Crystal; Space group; Theory; Result
Li₂MgGeSe₄; Pmn2₁; r²SCAN+SOC; "valence spin splitting 0.00 meV; valence spin splitting coefficient α 0.13 eV Å; conduction spin splitting 0.00 meV"
SrYAgCl₆; P3̄1c; r²SCAN+SOC; "valence spin splitting 0.00 meV; valence spin splitting coefficient α 0.00 eV Å; conduction spin splitting 0.00 meV; conduction spin splitting coefficient α 0.00 eV Å"
K2GaF5; C2/m; r²SCAN+SOC; "valence spin splitting 0.00 meV; valence spin splitting coefficient α 0.00 eV Å; conduction spin splitting 0.00 meV; conduction spin splitting coefficient α 0.00 eV Å"
Y(SeO₃)F; P1̄; r²SCAN+SOC; "valence spin splitting 0.00 meV; valence spin splitting coefficient α 0.00 eV Å; conduction spin splitting 0.00 meV; conduction spin splitting coefficient α 0.00 eV Å"
Ga₅P₃Te₂S; Pmm2; r²SCAN+SOC; "valence spin splitting 0.00 meV; valence spin splitting coefficient α 0.19 eV Å; conduction spin splitting 0.00 meV; conduction spin splitting coefficient α 0.20 eV Å"
C4H9NO2; C2/c; r²SCAN+SOC; "valence spin splitting 0.00 meV; valence spin splitting coefficient α 0.00 eV Å; conduction spin splitting 0.00 meV; conduction spin splitting coefficient α 0.00 eV Å"
Cs₂LiRh₃F₁₂; R3̄m; r²SCAN+SOC; "valence spin splitting 0.00 meV; valence spin splitting coefficient α 0.00 eV Å; conduction spin splitting 0.00 meV; conduction spin splitting coefficient α 0.00 eV Å"
Ba₂Ga(OH)₇; C2/c; r²SCAN+SOC; "valence spin splitting 0.00 meV; valence spin splitting coefficient α 0.00 eV Å; conduction spin splitting 0.00 meV; conduction spin splitting coefficient α 0.00 eV Å"
KAuCO₃; Ibca; r²SCAN+SOC; "valence spin splitting 0.00 meV; valence spin splitting coefficient α 0.00 eV Å; conduction spin splitting 0.00 meV; conduction spin splitting coefficient α 0.00 eV Å"
C10H6N2O4; C2/c; r²SCAN+SOC; "valence spin splitting 0.00 meV; valence spin splitting coefficient α 0.00 eV Å; conduction spin splitting 0.00 meV; conduction spin splitting coefficient α 0.00 eV Å"
FrAg(NO₃)₂; C2/m; r²SCAN+SOC; "valence spin splitting 0.00 meV; valence spin splitting coefficient α 0.00 eV Å; conduction spin splitting 0.00 meV; conduction spin splitting coefficient α 0.00 eV Å"
Tl6SeI4; P4/mnc; r²SCAN+SOC; "valence spin splitting 0.00 meV; valence spin splitting coefficient α 0.00 eV Å; conduction spin splitting 0.00 meV; conduction spin splitting coefficient α 0.00 eV Å"